Relaxed structures from a DFT study of these cases:
- an O vacancy with added H near the interface of SiO2 on Si0.5Ge0.5(001) strained to Si
- an O vacancy near the interface of SiO2 on Si0.5Ge0.5(001) strained to Si

They can include metastable forms and reference structures, such as a clean host or a free molecule. Learned potentials proposed many of the starting structures, and made any amorphous part.

A periodic cell (Ge44H7O68Si89, charge -1), relaxed in r2SCAN:
208
Lattice="10.8886 0 0 0 10.8886 0 0.5626 0.159 30.5215" pbc="T T T"
O 2.852 8.163 0.134
O 8.365 2.671 0.248
Si 4.393 4.143 0.629
Si 1.684 7.084 0.591
Si 3.922 9.325 0.632
Si 1.31 1.247 0.709
Si 9.135 9.11 0.747
Si 7.271 1.544 0.766
Si 9.435 3.785 0.838
Si 7.491 7.359 0.76
Si 2.793 5.395 1.869
Ge 5.609 8.236 1.947
Si 8.3 5.502 1.994
Ge 0.13 8.233 1.967
Si 2.798 10.884 2.009
Ge 5.709 2.8 2.054
Si 8.27 10.826 2.12
Ge 0.088 2.633 2.179
Ge 4.191 6.771 3.312
Ge 4.203 1.395 3.37
Si 1.519 4.088 3.398
Ge 9.697 6.798 3.433
Si 1.476 9.561 3.436
Si 7.007 4.169 3.477
Si 6.867 9.562 3.49
Ge 9.603 1.273 3.57
Si 2.873 2.776 4.8
Ge 5.543 5.445 4.84
Si 2.862 8.185 4.751
Si 8.293 8.201 4.803
Si 8.305 2.776 4.866
Ge 0.158 5.405 4.857
Ge 0.133 10.819 4.939
Ge 5.521 10.908 4.881
Ge 1.533 1.395 6.238
Si 4.178 4.099 6.249
Ge 1.55 6.832 6.224
Ge 6.959 6.837 6.235
Si 4.141 9.522 6.229
Ge 6.947 1.409 6.264
Si 9.649 4.079 6.268
Si 9.598 9.496 6.283
Si 8.287 5.422 7.634
Ge 5.561 8.227 7.648
Si 2.828 10.869 7.642
Ge 0.142 2.757 7.681
Ge 5.568 2.792 7.675
Si 2.849 5.44 7.653
Ge 11.023 8.185 7.66
Si 8.278 10.878 7.657
Ge 4.163 1.379 9.034
Ge 9.618 1.362 9.084
Si 1.526 4.103 9.069
Si 6.97 4.115 9.081
Ge 4.182 6.827 9.074
Ge 9.631 6.783 9.05
Si 1.498 9.548 9.066
Si 6.934 9.566 9.068
Si 8.279 8.186 10.416
Si 2.868 2.771 10.465
Si 8.286 2.766 10.495
Ge 5.58 5.439 10.489
Ge 11.01 5.4 10.477
Si 2.843 8.234 10.476
Ge 5.545 10.919 10.463
Ge 11.017 10.868 10.501
Si 9.581 9.503 11.83
Ge 1.553 1.389 11.885
Ge 6.89 1.428 11.913
Si 4.209 4.086 11.894
Si 9.637 4.078 11.909
Ge 1.526 6.798 11.861
Ge 6.975 6.835 11.891
Si 4.164 9.61 11.877
Ge 10.943 8.14 13.217
Ge 5.57 8.283 13.228
Si 8.209 10.827 13.199
Ge 11.064 2.764 13.299
Si 2.904 5.439 13.274
Si 8.274 5.399 13.303
Ge 5.53 2.811 13.428
Si 2.885 10.942 13.355
Ge 9.578 1.289 14.527
Si 1.478 9.472 14.529
Ge 4.223 6.913 14.642
Si 1.584 4.124 14.689
Ge 9.599 6.768 14.714
Si 6.898 9.579 14.714
Si 6.951 4.173 14.828
Ge 4.144 1.465 14.941
Si 10.949 10.732 15.81
Si 8.33 2.658 16.029
Si 2.711 8.147 15.998
Si 8.258 8.204 16.047
Ge 11.126 5.479 16.073
Ge 5.686 5.758 16.183
Si 2.995 3.131 16.348
Ge 5.624 10.924 16.268
O 1.071 0.878 16.581
Si 10.087 3.656 17.188
Si 9.54 9.641 17.295
Si 2.006 6.379 17.391
Si 3.972 9.556 17.357
Si 7.433 1.075 17.543
Si 4.308 4.555 17.605
Si 0.75 2.008 17.696
O 2.238 2.655 17.778
Ge 6.991 7.137 17.77
O 8.518 10.785 17.901
O 5.617 3.53 18.031
H 3.1 10.488 18.133
H 9.719 4.027 18.565
O 10.208 8.83 18.557
O 1.274 6.993 18.778
Si 5.381 8.513 18.858
O 11.129 1.223 19.022
O 7.2 1.802 19.001
H 3.886 4.887 18.99
Si 6.556 3.267 19.296
Si 10.794 7.561 19.392
O 7.694 4.417 19.519
O 9.677 6.373 19.481
Si 8.097 5.992 19.648
O 5.995 9.805 19.707
O 4.786 7.502 20.026
Si 10.889 1.236 20.609
O 5.702 3.222 20.664
O 11.14 8.113 20.884
O 9.315 1.163 21.02
O 4.699 0.815 21.159
O 0.626 2.606 21.166
O 7.777 6.381 21.217
Si 5.656 10.405 21.173
O 0.696 10.777 21.209
O 3.213 2.932 21.488
Si 4.709 2.373 21.599
Si 4.575 7.68 21.621
Si 10.954 9.411 21.816
O 1.585 4.966 21.889
O 7.032 10.858 21.875
Si 1.752 3.342 22.045
O 3.056 7.261 21.985
O 4.893 9.229 22.005
O 9.357 9.642 22.039
Si 8.601 0.184 22.099
O 5.55 6.721 22.482
Si 7.048 6.146 22.643
Si 2.336 6.071 22.801
O 5.27 2.548 23.116
O 7.02 4.577 23.079
O 0.771 9.162 23.246
O 8.796 0.826 23.567
O 1.494 2.839 23.559
O 3.477 5.234 23.594
O 1.354 6.696 23.919
O 7.744 6.971 23.861
Si 6.236 3.494 24.002
H 1.967 3.249 24.29
Si 0.68 8.074 24.427
O 7.242 2.539 24.832
O 10.046 7.753 24.79
Si 8.111 1.181 24.973
O 5.356 4.307 25.1
Si 3.95 5.092 25.119
Si 8.601 7.223 25.205
O 7.178 10.814 25.446
O 1.402 8.65 25.737
O 2.776 4.198 25.807
O 4.095 6.541 25.809
O 9.321 1.452 26.014
O 8.733 5.818 26.021
O 7.96 8.367 26.172
O 5.439 8.828 26.206
Si 6.883 9.553 26.425
H 2.865 10.605 26.402
O 0.78 2.683 26.651
Si 4.558 7.646 26.901
Si 2.162 9.43 26.927
Si 10.173 2.235 27.131
Si 2.058 3.563 27.106
O 9.385 3.616 27.487
Si 8.991 5.194 27.493
O 3.251 8.367 27.535
O 3.144 2.62 27.84
O 5.313 4.164 27.906
O 6.917 10.158 27.937
O 5.431 6.843 28.016
O 1.092 9.929 28.042
O 1.643 4.774 28.083
O 5.409 1.46 28.241
O 10.208 6.04 28.185
O 7.627 5.358 28.34
O 10.368 1.18 28.354
Si 4.597 2.83 28.513
Si 6.04 5.456 28.595
Si 6.167 0.234 28.999
Si 0.599 5.533 29.053
Si 11.036 10.761 29.062
O 9.92 9.759 29.689
O 1.416 6.725 29.779
O 5.088 10.231 29.82
H 7.748 7.292 29.85
O 7.251 0.918 29.976
O 4.452 3.133 30.099
O 10.914 4.47 30.116
O 5.76 5.389 30.196
H 2.449 2.326 30.252
O 0.987 0.338 30.356

A periodic cell (Ge44H7O68Si89, net moment 1 μB), relaxed in r2SCAN:
208
Lattice="10.8886 0 0 0 10.8886 0 0.5626 0.159 30.5215" pbc="T T T"
O 2.854 8.164 0.135
O 8.368 2.671 0.249
Si 4.389 4.144 0.627
Si 1.685 7.086 0.587
Si 3.925 9.326 0.627
Si 1.308 1.247 0.706
Si 9.131 9.106 0.744
Si 7.274 1.544 0.761
Si 9.437 3.787 0.837
Si 7.489 7.356 0.757
Si 2.792 5.397 1.866
Ge 5.61 8.236 1.942
Ge 5.711 2.8 2.047
Si 8.3 5.501 1.991
Ge 0.13 8.233 1.961
Si 2.8 10.885 2.002
Si 8.271 10.825 2.116
Ge 0.093 2.638 2.176
Ge 4.194 6.77 3.305
Ge 4.207 1.394 3.36
Si 1.522 4.089 3.394
Ge 9.7 6.796 3.425
Si 1.479 9.559 3.427
Si 7.009 4.166 3.47
Si 6.869 9.56 3.484
Ge 9.608 1.271 3.561
Si 2.865 8.184 4.741
Si 2.877 2.773 4.789
Ge 0.159 5.404 4.849
Ge 5.546 5.442 4.83
Si 8.296 8.198 4.793
Si 8.309 2.772 4.856
Ge 0.136 10.816 4.929
Ge 5.521 10.906 4.872
Ge 1.539 1.391 6.225
Si 4.183 4.095 6.237
Ge 1.553 6.828 6.212
Ge 6.963 6.832 6.223
Si 4.143 9.519 6.219
Ge 6.95 1.405 6.25
Si 9.652 4.076 6.259
Si 9.602 9.492 6.271
Si 2.854 5.436 7.637
Si 8.289 5.418 7.622
Ge 5.567 8.223 7.633
Ge 11.026 8.181 7.646
Si 2.83 10.865 7.63
Si 8.28 10.873 7.641
Ge 0.148 2.752 7.665
Ge 5.572 2.786 7.66
Ge 4.169 1.371 9.021
Ge 9.635 6.779 9.036
Ge 9.623 1.356 9.064
Si 1.535 4.095 9.051
Si 6.971 4.108 9.065
Ge 4.186 6.823 9.054
Si 1.499 9.544 9.052
Si 6.941 9.56 9.052
Si 2.873 2.763 10.448
Si 8.286 8.183 10.402
Ge 5.552 10.909 10.448
Si 8.292 2.758 10.471
Ge 5.579 5.434 10.468
Ge 11.021 5.393 10.452
Si 2.849 8.229 10.454
Ge 11.014 10.86 10.485
Ge 1.53 6.795 11.836
Si 9.582 9.499 11.824
Ge 1.551 1.381 11.862
Ge 6.905 1.414 11.892
Si 4.212 4.082 11.874
Si 9.651 4.068 11.875
Ge 6.973 6.833 11.866
Si 4.171 9.597 11.857
Si 2.901 5.435 13.249
Ge 10.954 8.133 13.202
Ge 5.577 8.278 13.22
Si 8.212 10.819 13.198
Ge 11.053 2.744 13.28
Si 8.294 5.397 13.252
Si 2.883 10.928 13.32
Ge 5.545 2.804 13.392
Ge 9.59 1.266 14.534
Si 1.476 9.474 14.516
Ge 4.244 6.876 14.626
Si 1.578 4.114 14.651
Ge 9.579 6.78 14.684
Si 6.898 9.572 14.713
Si 6.999 4.155 14.763
Ge 4.157 1.435 14.879
Si 10.963 10.722 15.835
Si 8.332 2.649 16.017
Ge 11.04 5.4 16.029
Si 2.788 8.198 15.962
Ge 5.788 5.746 16.113
Si 8.259 8.206 16.058
Si 2.988 3.072 16.253
Ge 5.615 10.927 16.258
O 1.092 0.874 16.592
Si 10.068 3.613 17.229
Si 1.712 6.617 17.279
Si 9.518 9.66 17.314
Si 4.433 4.44 17.419
Si 3.981 9.583 17.393
Si 7.405 1.096 17.536
Si 0.782 2.003 17.713
O 2.257 2.693 17.727
Ge 6.98 7.143 17.781
O 8.495 10.814 17.873
H 3.069 10.497 18.137
O 5.52 3.459 18.163
H 3.687 5.168 18.483
H 9.71 4.034 18.593
O 10.093 8.889 18.645
O 1.172 7.124 18.743
Si 5.376 8.519 18.889
O 11.19 1.216 19.043
O 7.203 1.803 19.007
Si 6.555 3.243 19.369
O 7.667 4.423 19.491
O 9.642 6.387 19.508
Si 10.7 7.623 19.457
Si 8.062 5.996 19.673
O 5.99 9.813 19.723
O 4.779 7.503 20.044
Si 10.919 1.239 20.631
O 5.76 3.197 20.76
O 11.105 8.128 20.938
O 9.338 1.17 21.015
O 4.694 0.813 21.195
O 0.653 2.616 21.17
O 7.746 6.355 21.238
Si 5.662 10.41 21.199
O 0.715 10.781 21.243
O 3.236 2.957 21.49
Si 4.57 7.681 21.647
Si 4.714 2.365 21.663
O 1.593 4.977 21.894
Si 10.959 9.434 21.879
O 7.046 10.878 21.866
O 3.046 7.274 21.997
O 4.912 9.225 22.025
Si 8.608 0.223 22.119
Si 1.772 3.355 22.059
O 9.368 9.681 22.104
O 5.534 6.71 22.499
Si 7.028 6.131 22.679
Si 2.334 6.079 22.82
O 7.001 4.564 23.111
O 5.246 2.535 23.185
O 0.794 9.172 23.291
O 8.775 0.908 23.565
O 1.517 2.838 23.565
O 3.478 5.244 23.605
O 1.347 6.696 23.933
O 7.731 6.967 23.875
Si 6.22 3.495 24.058
H 1.974 3.245 24.308
Si 0.677 8.068 24.461
O 10.034 7.754 24.78
O 7.222 2.55 24.898
Si 8.104 1.196 24.997
O 5.344 4.332 25.134
Si 3.933 5.107 25.14
Si 8.596 7.22 25.218
O 7.189 10.804 25.431
O 2.757 4.202 25.806
O 4.067 6.559 25.823
O 1.384 8.62 25.786
O 9.321 1.445 26.03
O 8.733 5.813 26.027
O 7.96 8.364 26.183
O 5.44 8.83 26.202
Si 6.884 9.553 26.425
H 2.844 10.602 26.384
O 0.776 2.68 26.658
Si 4.557 7.657 26.911
Si 2.159 9.433 26.947
Si 10.171 2.235 27.146
Si 2.051 3.562 27.112
O 9.383 3.615 27.497
Si 8.99 5.193 27.501
O 3.263 8.389 27.558
O 3.144 2.621 27.836
O 5.309 4.168 27.913
O 6.918 10.168 27.93
O 5.435 6.846 28.015
O 1.642 4.775 28.087
O 1.102 9.943 28.066
O 5.408 1.465 28.244
O 10.207 6.042 28.189
O 7.625 5.358 28.347
O 10.368 1.186 28.373
Si 4.594 2.833 28.515
Si 6.039 5.459 28.598
Si 6.168 0.239 28.997
Si 0.599 5.537 29.054
Si 11.03 10.763 29.077
O 9.912 9.752 29.688
O 1.417 6.73 29.777
H 7.746 7.29 29.848
O 5.093 10.231 29.818
O 7.254 0.918 29.974
O 4.442 3.134 30.102
O 10.917 4.476 30.121
H 2.435 2.311 30.228
O 5.756 5.393 30.2
O 0.961 0.332 30.389

A periodic cell (Ge44H7O68Si89, charge +1), relaxed in r2SCAN:
208
Lattice="10.8886 0 0 0 10.8886 0 0.5626 0.159 30.5215" pbc="T T T"
O 2.864 8.163 0.131
O 8.38 2.672 0.252
Si 4.403 4.146 0.63
Si 1.692 7.088 0.582
Si 3.937 9.323 0.623
Si 1.323 1.247 0.709
Si 9.143 9.108 0.748
Si 7.287 1.545 0.763
Si 9.448 3.789 0.835
Si 7.503 7.355 0.76
Si 2.802 5.398 1.865
Ge 5.623 8.235 1.942
Si 8.315 5.501 1.997
Ge 0.143 8.235 1.964
Si 2.815 10.882 2.004
Ge 5.726 2.803 2.051
Si 8.283 10.826 2.119
Ge 0.109 2.643 2.173
Ge 4.207 6.77 3.304
Ge 4.221 1.395 3.361
Si 1.536 4.091 3.396
Ge 9.716 6.798 3.43
Si 1.493 9.558 3.431
Si 7.024 4.166 3.476
Si 6.881 9.56 3.485
Ge 9.624 1.274 3.558
Si 2.88 8.181 4.745
Si 2.892 2.775 4.791
Ge 5.557 5.442 4.832
Si 8.31 8.2 4.796
Si 8.326 2.772 4.858
Ge 0.176 5.404 4.855
Ge 0.148 10.818 4.929
Ge 5.535 10.906 4.873
Ge 1.552 1.391 6.225
Si 4.196 4.096 6.241
Ge 1.574 6.824 6.22
Ge 6.977 6.832 6.223
Si 4.159 9.519 6.221
Ge 6.967 1.402 6.252
Si 9.668 4.076 6.261
Si 9.614 9.496 6.275
Si 8.303 5.419 7.621
Ge 0.154 8.182 7.643
Ge 5.583 8.224 7.635
Si 2.843 10.863 7.629
Ge 0.166 2.752 7.669
Ge 5.589 2.785 7.658
Si 2.873 5.431 7.654
Si 8.293 10.875 7.652
Ge 4.183 1.371 9.015
Ge 9.652 6.78 9.03
Ge 9.639 1.362 9.072
Si 1.548 4.088 9.066
Si 6.986 4.108 9.063
Ge 4.212 6.825 9.067
Si 1.514 9.542 9.051
Si 6.951 9.557 9.061
Si 8.307 8.18 10.401
Ge 5.554 10.908 10.45
Si 2.892 2.75 10.457
Si 8.308 2.771 10.476
Ge 5.609 5.432 10.48
Ge 11.03 5.396 10.458
Si 2.86 8.227 10.458
Ge 11.031 10.857 10.485
Ge 1.543 6.792 11.844
Si 9.603 9.494 11.822
Ge 1.569 1.363 11.875
Ge 6.918 1.418 11.876
Si 4.225 4.084 11.873
Si 9.657 4.087 11.893
Ge 7.022 6.82 11.882
Si 4.169 9.599 11.865
Ge 10.969 8.13 13.213
Ge 5.601 8.273 13.185
Si 8.229 10.824 13.174
Ge 11.067 2.748 13.262
Si 2.906 5.424 13.256
Si 8.344 5.423 13.326
Ge 5.569 2.812 13.378
Si 2.872 10.898 13.362
Ge 9.612 1.271 14.501
Ge 4.279 6.872 14.598
Si 1.459 9.434 14.587
Si 1.582 4.092 14.661
Si 6.919 9.56 14.664
Ge 4.184 1.437 14.849
Si 7.014 4.145 14.779
Ge 9.657 6.811 14.784
Si 10.946 10.754 15.854
Si 8.387 2.657 15.99
Si 2.821 8.145 15.998
Ge 11.133 5.399 16.14
Ge 5.8 5.745 16.128
Si 8.267 8.265 16.084
Si 3.008 3.039 16.241
Ge 5.636 10.908 16.173
O 1.099 0.902 16.584
Si 10.087 3.602 17.285
Si 2.093 6.343 17.323
Si 3.995 9.624 17.349
Si 7.324 1.163 17.448
Si 4.131 4.73 17.354
Si 9.463 9.774 17.351
Si 0.82 2 17.741
O 2.309 2.669 17.741
Ge 6.955 7.202 17.773
O 8.43 10.922 17.979
H 3.065 10.551 18.055
H 9.651 3.98 18.643
O 10.189 8.878 18.569
O 6.698 2.068 18.663
O 4.897 4.114 18.679
O 1.311 7.007 18.924
Si 5.343 8.569 18.872
O 11.237 1.185 19.059
Si 6.225 3.459 19.356
O 7.486 4.498 19.392
O 9.63 6.383 19.436
Si 10.649 7.628 19.462
Si 8.011 6.027 19.638
H 1.95 7.069 19.66
O 5.965 9.819 19.753
O 4.658 7.538 19.977
Si 10.919 1.214 20.641
O 5.789 3.125 20.858
O 11.104 8.122 20.92
O 9.326 1.121 20.98
O 0.635 2.589 21.2
O 7.803 6.33 21.232
Si 5.644 10.38 21.246
O 4.666 0.77 21.287
O 0.717 10.758 21.26
O 3.227 2.917 21.536
Si 4.545 7.641 21.604
Si 4.704 2.327 21.743
O 1.59 4.941 21.908
O 3.014 7.204 21.926
Si 10.958 9.423 21.907
O 7.043 10.836 21.886
O 4.902 9.163 22.037
Si 8.604 0.202 22.123
Si 1.76 3.316 22.096
O 9.368 9.655 22.109
O 5.529 6.632 22.372
Si 7.028 6.095 22.654
Si 2.34 6.035 22.84
O 7.003 4.534 23.094
O 5.227 2.513 23.262
O 0.811 9.127 23.293
O 8.791 0.906 23.552
O 1.494 2.821 23.602
O 3.507 5.232 23.61
O 1.369 6.672 23.947
O 7.662 6.955 23.869
Si 6.236 3.487 24.083
H 1.953 3.219 24.351
Si 0.657 8.026 24.473
O 10.001 7.697 24.689
O 7.259 2.552 24.904
Si 8.132 1.192 24.998
O 5.38 4.353 25.149
Si 3.956 5.104 25.156
Si 8.568 7.201 25.196
O 7.21 10.803 25.421
O 2.78 4.195 25.81
O 4.078 6.568 25.81
O 1.307 8.573 25.822
O 9.358 1.433 26.018
O 8.718 5.802 26.01
O 7.974 8.365 26.159
O 5.453 8.833 26.201
H 2.796 10.563 26.306
Si 6.899 9.555 26.422
O 0.79 2.688 26.663
Si 4.564 7.663 26.909
Si 2.134 9.416 26.936
Si 10.186 2.235 27.146
Si 2.068 3.563 27.124
O 9.38 3.609 27.48
Si 8.991 5.188 27.49
O 3.259 8.39 27.536
O 3.157 2.618 27.845
O 5.315 4.169 27.915
O 6.938 10.172 27.924
O 5.436 6.847 28.012
O 1.661 4.783 28.089
O 1.114 9.954 28.07
O 5.424 1.464 28.244
O 10.218 6.035 28.161
O 7.632 5.363 28.341
O 10.376 1.19 28.375
Si 4.609 2.831 28.522
Si 6.046 5.461 28.599
Si 6.184 0.237 28.997
Si 0.604 5.543 29.047
Si 11.037 10.769 29.084
O 9.922 9.753 29.691
O 1.416 6.738 29.775
O 5.111 10.223 29.813
H 7.765 7.285 29.85
O 7.269 0.916 29.977
O 4.461 3.131 30.108
O 10.915 4.483 30.11
H 2.456 2.303 30.228
O 5.766 5.396 30.201
O 0.965 0.337 30.397

A periodic cell (Ge44H7O68Si89, charge +1), relaxed in r2SCAN:
208
Lattice="10.8886 0 0 0 10.8886 0 0.5626 0.159 30.5215" pbc="T T T"
O 2.868 8.154 0.135
O 8.382 2.663 0.253
Si 4.404 4.139 0.626
Si 1.696 7.079 0.583
Si 3.941 9.316 0.621
Si 1.322 1.236 0.706
Si 9.144 9.097 0.744
Si 7.288 1.535 0.76
Si 9.45 3.779 0.837
Si 7.505 7.342 0.759
Si 2.804 5.388 1.863
Ge 5.625 8.225 1.939
Ge 5.726 2.794 2.046
Si 8.314 5.49 1.998
Ge 0.144 8.226 1.962
Si 2.815 10.872 2.002
Si 8.284 10.815 2.115
Ge 0.109 2.63 2.174
Ge 4.208 6.76 3.3
Ge 4.221 1.386 3.356
Si 1.536 4.08 3.392
Ge 9.716 6.788 3.427
Si 1.493 9.548 3.43
Si 7.021 4.154 3.474
Si 6.882 9.55 3.481
Ge 9.624 1.261 3.556
Si 2.881 8.169 4.74
Si 2.891 2.765 4.786
Ge 0.174 5.392 4.849
Ge 5.555 5.432 4.83
Si 8.31 8.191 4.791
Si 8.325 2.759 4.854
Ge 0.147 10.806 4.928
Ge 5.534 10.895 4.867
Ge 1.552 1.381 6.221
Ge 6.965 1.39 6.246
Si 4.191 4.087 6.238
Ge 1.572 6.811 6.214
Ge 6.978 6.822 6.218
Si 4.159 9.507 6.215
Si 9.667 4.064 6.256
Si 9.611 9.485 6.273
Ge 5.586 2.776 7.648
Si 8.304 5.408 7.615
Ge 0.153 8.168 7.636
Ge 5.583 8.212 7.629
Si 2.842 10.851 7.621
Si 8.289 10.864 7.649
Ge 0.164 2.742 7.663
Si 2.865 5.419 7.653
Ge 4.183 1.36 9.003
Ge 9.654 6.766 9.027
Si 1.511 9.53 9.041
Ge 9.639 1.352 9.065
Si 1.54 4.074 9.069
Si 6.984 4.098 9.051
Ge 4.207 6.816 9.058
Si 6.95 9.542 9.059
Si 2.884 2.725 10.449
Si 2.858 8.221 10.448
Si 8.311 8.164 10.398
Ge 5.55 10.9 10.44
Si 8.306 2.764 10.463
Ge 5.604 5.419 10.466
Ge 11.023 5.385 10.467
Ge 11.024 10.839 10.475
Ge 1.545 6.792 11.839
Si 9.604 9.479 11.822
Ge 1.558 1.339 11.87
Ge 6.929 1.401 11.86
Si 4.221 4.065 11.85
Si 9.64 4.073 11.898
Ge 7.01 6.81 11.867
Si 4.157 9.603 11.855
Si 2.91 5.403 13.232
Ge 10.975 8.125 13.22
Ge 5.604 8.286 13.158
Si 8.231 10.812 13.171
Ge 11.053 2.72 13.251
Ge 5.556 2.777 13.349
Si 8.318 5.42 13.331
Si 2.849 10.876 13.372
Ge 9.628 1.227 14.514
Ge 4.28 6.877 14.55
Si 1.557 4.089 14.623
Si 1.469 9.396 14.63
Si 6.913 9.56 14.661
Ge 4.192 1.409 14.838
Si 7.016 4.061 14.768
Ge 9.65 6.802 14.775
Si 10.967 10.738 15.907
Si 8.395 2.608 15.998
Ge 5.989 5.883 16.007
Si 2.825 8.061 16.021
Ge 11.113 5.369 16.104
Si 8.306 8.303 16.069
Si 3.016 3.056 16.163
Ge 5.61 10.874 16.191
O 1.125 0.932 16.569
H 4.666 5.871 17.058
Si 10.078 3.597 17.278
Si 3.971 9.57 17.363
Si 9.464 9.793 17.423
Si 7.287 1.158 17.452
Si 1.887 6.41 17.453
Si 3.798 4.718 17.571
Si 0.841 2.023 17.737
O 2.342 2.702 17.705
Ge 7.024 7.259 17.801
H 3.026 10.498 18.044
O 8.398 10.937 17.994
O 6.648 2.095 18.635
H 9.635 3.981 18.63
O 4.862 4.134 18.666
O 10.071 8.904 18.667
O 1.184 7.086 18.773
Si 5.351 8.572 18.9
O 0.39 1.206 19.055
Si 6.199 3.484 19.347
O 7.453 4.526 19.349
O 9.628 6.374 19.46
Si 10.695 7.613 19.453
Si 8.036 6.029 19.657
O 5.954 9.859 19.732
O 4.776 7.513 20.023
Si 10.945 1.221 20.641
O 5.784 3.157 20.852
O 11.084 8.111 20.936
O 9.349 1.146 20.97
O 0.658 2.601 21.192
O 7.784 6.308 21.241
Si 5.656 10.411 21.238
O 0.725 10.757 21.247
O 4.67 0.795 21.278
O 3.236 2.943 21.532
Si 4.583 7.656 21.642
Si 4.708 2.347 21.745
O 1.6 4.964 21.909
Si 10.957 9.416 21.891
O 7.059 10.884 21.852
O 3.061 7.246 21.983
O 4.941 9.191 22.038
Si 8.62 0.23 22.112
Si 1.768 3.344 22.096
O 9.371 9.683 22.114
O 5.555 6.664 22.452
Si 7.048 6.098 22.684
Si 2.353 6.062 22.834
O 7.017 4.536 23.124
O 5.239 2.522 23.26
O 0.802 9.147 23.292
O 8.783 0.943 23.542
O 1.5 2.834 23.598
O 3.502 5.229 23.612
O 1.377 6.687 23.947
O 7.732 6.954 23.871
Si 6.238 3.489 24.101
H 1.954 3.239 24.346
Si 0.686 8.05 24.473
O 10.042 7.72 24.764
O 7.245 2.546 24.933
Si 8.132 1.192 24.996
O 5.373 4.353 25.161
Si 3.95 5.107 25.155
Si 8.603 7.201 25.218
O 7.227 10.789 25.414
O 2.777 4.197 25.816
O 4.073 6.567 25.82
O 1.377 8.61 25.799
O 9.36 1.429 26.017
O 8.733 5.794 26.022
O 7.977 8.351 26.179
O 5.46 8.828 26.197
Si 6.906 9.547 26.418
H 2.841 10.597 26.366
O 0.794 2.678 26.665
Si 4.573 7.66 26.91
Si 2.168 9.431 26.948
Si 10.19 2.225 27.146
Si 2.07 3.556 27.123
O 9.388 3.598 27.493
Si 8.998 5.177 27.499
O 3.28 8.394 27.556
O 3.159 2.61 27.844
O 5.318 4.163 27.919
O 6.94 10.169 27.92
O 5.449 6.842 28.011
O 1.664 4.769 28.099
O 1.121 9.941 28.074
O 5.426 1.458 28.247
O 10.22 6.026 28.177
O 7.638 5.349 28.35
O 10.379 1.177 28.375
Si 4.61 2.825 28.52
Si 6.051 5.455 28.598
Si 6.187 0.23 28.993
Si 0.61 5.532 29.053
Si 11.04 10.756 29.081
O 9.924 9.741 29.69
O 1.421 6.729 29.778
O 5.115 10.217 29.814
H 7.767 7.269 29.851
O 7.271 0.906 29.977
O 4.459 3.123 30.108
O 10.926 4.476 30.124
H 2.456 2.293 30.227
O 5.767 5.391 30.202
O 0.963 0.324 30.399
